First-principles data

[ωB97M-V//ωB97X-D3(BJ)] the gas-phase dissociative electron attachment e⁻ + HtBu-amd → tBu-amd⁻ + H, parent molecule: N,N'-di-tert-butylacetamidine (remark: not checked against measurements): thermochemical threshold E_th(0 K) = 2.21 eV
[r2SCAN+rVV10//rev-vdW-DF2] reaction HCOOH* + F* → HCOO* + HF* on the Rh(111) surface (remark: not checked against measurements; the slab's lower magnetic state isn't used): reaction energy at infinite separation of the adsorbed species = -0.32 eV
[ωB97M-V//ωB97X-D3(BJ)] the gas-phase dissociative ionization e⁻ + SnMe(OH)2 → SnMe(OH) + OH⁺ + 2 e⁻ (remark: not checked against measurements): thermochemical threshold E_th(0 K) = 15.38 eV
[HSE06 ΔSCF on r2SCAN+rVV10 geometries] hydroxylated monoclinic HfO2 (-111) facet with 2.3 terminal OH and 2.3 μ-OH groups per nm², O atom (bonded to C and Si, and to Hf of the surface) of intact adsorbed (3-aminopropyl)triethoxysilane, θ = 0.76 nm⁻² (remark: not checked against measurements; partly dissociated, with a bond stretched by over 18%; a bond of the surface opens): core-level O 1s binding-energy shift (relative to O bonded to C and Si in gaseous APTES) = -0.96 eV
[r²SCAN] Mo [Im-3m], under a constant hydrostatic pressure of 8 GPa, in tension along [111], other stresses relaxed, stress and strain counted from the hydrostatic state: enthalpy per atom at 1% tensile strain relative to zero strain = 1.4 meV/atom, enthalpy per atom at 2.5% tensile strain relative to zero strain = 8.3 meV/atom, enthalpy per atom at 5% tensile strain relative to zero strain = 31.4 meV/atom, enthalpy per atom at 7.5% tensile strain relative to zero strain = 66.4 meV/atom, enthalpy per atom at 10% tensile strain relative to zero strain = 110.9 meV/atom, enthalpy per atom at 12.5% tensile strain relative to zero strain = 162.1 meV/atom
[LC-ωPBE-D3(BJ)/SMD//B3LYP-D4] the aqueous cleavage of the Ge-O bond of Ge(OH)2F-OGe(OH)3 (a cluster model of GeO2) by water, 3 further explicit waters, in pure water, associative path (remark: this method missed its lab check): complexation free energy at 25 °C (reactant complex minus separated reactants) = 4.2 kJ mol⁻¹, ΔG_TS1 relative to the sum of the isolated reactants (Ge–O bond making, T = 25 °C) = 20.1 kJ mol⁻¹, Gibbs free energy at 25 °C of adduct intermediate Int1 referenced to the infinitely separated reactants = 5.7 kJ mol⁻¹, ΔG(separated reactants → adduct Int2) at 25 °C = 9.1 kJ mol⁻¹, Gibbs free energy of TS3 (H transfer) relative to the separated reactants at 25 °C = 8.4 kJ mol⁻¹, ΔG(INT3, adduct) vs. separated reactants at 25 °C = 13.4 kJ mol⁻¹
[HSE] low-density a-InGaZnO4 (5.24 g/cm³) with interstitial O, site whose relaxed q = 0 state is a peroxy group, bonds in Å: first O to Ga 1.94 and 1.97, second O to Zn 1.97 and In 2.34 (remark: a learned potential made the glass; not checked against measurements, and a related check on crystals missed; one site in one model; includes a lasting rearrangement of the glass): transition level ε(0/2−) measured from the VBM = 1.77 eV
[HSE06-D3(BJ)//r2SCAN+rVV10] a-SiO2 with a surface OH coverage of 4.1 per nm², inhibitor layer of 2,2,6,6-tetramethyl-3,5-heptanedione (enol) (bound by Hthd + OH* → C11H19O2* + H2O), 1.45 nm² supercell (remark: r2SCAN+rVV10 missed its lab check on layers' densities and losses; one patch of a glass that a learned potential made; the full layer is unfavourable at 200 °C and 100 Pa; the slab has a lower form): reaction energy per added molecule from 0.7 to 1.4 per nm² = 0.16 eV, reaction energy per added molecule from 1.4 to 2.1 per nm² = 1.47 eV